Calculated properties

r²SCAN run on (102) ThCr2Si2-type BaPd₂As₂ surface finished: surface energy γ = 0.6 J/m^2
r²SCAN+rVV10 run on (001) Cs₂CaI₄ surface in I4/mmm finished: surface energy γ = 0.1 J/m^2
r²SCAN run on ThAu2 in P6/mmm, (0001) surface finished: surface energy γ = 1.2 J/m^2
r²SCAN+rVV10 run on PtIn2 in Fm-3m, (110) surface finished: surface energy γ = 1.2 J/m^2
GGA-PBE run on (101) LaRh₂As₂ surface in P4/nmm finished: surface energy γ = 0.9 J/m^2
r²SCAN+rVV10 run on (001) Li₈HgCd₃Cl₁₆ surface in Pm, alternative termination (remark: may be polar) finished: surface energy γ = 0.5 J/m^2
r²SCAN run on Sc2Au in Pnma, (010) surface finished: surface energy γ = 1.5 J/m^2
optB86b-vdW run on (001) TlPb₂O₂Br₃ surface in C2/m finished: surface energy γ = 0.3 J/m^2
r²SCAN run on RaAl2Ge2 in P-3m1, (11-20) surface finished: surface energy γ = 0.6 J/m^2
r²SCAN+rVV10 run on WTc2Si in Fm-3m, (111) surface finished: surface energy γ = 3.3 J/m^2
r²SCAN+rVV10 run on (110) RuB2-type osmium diboride surface finished: surface energy γ = 2.5 J/m^2
optB86b-vdW run on (201̄) Cu₂CdI₄ surface in C2/m finished: surface energy γ = 0.2 J/m^2
r²SCAN+rVV10 run on (102) CaThAsI₃ surface in P2₁/m (remark: perhaps lowered by a distortion) finished: surface energy γ = 0.2 J/m^2
GGA-PBE run on (001) BaY₄In₅ surface in P4/mmm, alternative termination finished: surface energy γ = 0.7 J/m^2
r²SCAN run on (101̄4) SrMgS₂ surface in R3̄m finished: surface energy γ = 0.4 J/m^2
GGA-PBE run on (101̄2) LaZrOs₄ surface in P6₃mc finished: surface energy γ = 1.8 J/m^2
GGA-PBE run on (001) Li₄La₃Ge₄ surface in Immm finished: surface energy γ = 1.0 J/m^2
r²SCAN run on (101) LaPt₂Si₂ surface in P4/nmm finished: surface energy γ = 1.4 J/m^2
r²SCAN+rVV10 run on Mo5B2Sb in I4/mcm, (001) surface, another cut finished: surface energy γ = 1.9 J/m^2
r²SCAN+rVV10 run on (100) PtPb₂ surface in I4/mcm finished: surface energy γ = 0.6 J/m^2
r²SCAN+D4 run on boron nitride (BN) in P6̄m2, (0001) surface plane finished: surface energy γ = 0.2 J/m^2
r²SCAN+rVV10 run on tantalum arsenide (TaAs) in I4₁md, (103) surface plane finished: surface energy γ = 2.3 J/m^2
GGA-PBE run on (111) L12 TiNi₃ surface, nonmagnetic calculation finished: surface energy γ = 2.0 J/m^2
r²SCAN+rVV10 run on (001) CsRu₄As₃ surface in P4/mmm finished: surface energy γ = 0.5 J/m^2
r²SCAN+rVV10 run on (111) KPd₃Si surface in Pm3̄m (remark: perhaps lowered by a distortion) finished: surface energy γ = 0.6 J/m^2
r²SCAN+D4 run on boron oxyfluoride (BOF) in Pmn2₁, (010) surface plane finished: surface energy γ = 0.1 J/m^2
r²SCAN+rVV10 run on NiH in Fm-3m, (311) surface, no spin finished: surface energy γ = 1.9 J/m^2
r²SCAN+rVV10 run on (110) zinc-blende aluminum nitride surface finished: surface energy γ = 2.7 J/m^2
r²SCAN run on Ce2BiN2 in I4/mmm, (103) surface finished: surface energy γ = 0.8 J/m^2
GGA-PBE run on (331) CaScRh₂ surface in Fm3̄m finished: surface energy γ = 1.3 J/m^2
r²SCAN run on (021) TmPdGe surface in Imm2 finished: surface energy γ = 1.5 J/m^2
r²SCAN+rVV10 run on (0001) LiZr₂Te₃ surface in P6₃/mmc finished: surface energy γ = 0.5 J/m^2